DFT results

Formula & Symmetry & Method & Migration barrier for O by vacancies along the easiest path, by HSE06 [eV] \\
\hline
bismuth oxyselenide & I4/mmm, #139 & HSE06 (on a learned potential's structures, which DFT didn't relax again where its forces were small, with any size correction from that potential's own relaxations, and in HSE06's lattice) & 0.41 \\